Compound & Space group & Case & Method & Ionization potential [eV] & experiment \\
\hline
CrNbF$_6$ & I4/mmm & (001) slab, terminated by F over CrNbF$_4$, from the bulk band edges & hybrid DFT (HSE06) & 6.09 & - \\
dittmarite-type KMgPO$_4$·H$_2$O & - & (100) slab, terminated by O over H, from the bulk band edges & hybrid DFT (HSE06) & 7.63 & - \\
15R-ZnS & R3m & (01-12) slab, terminated by half a plane of Zn over S, Zn, S and Zn, from the bulk band edges & DFT (r2SCAN) & 6.53 & ZnS (phase not stated): ionisation energy 7.5 eV \\
Au3F8 & P21/c & (100) surface, ending in F over F, F and Au, from the bulk band edges & hybrid DFT (HSE06) & 9.24 & - \\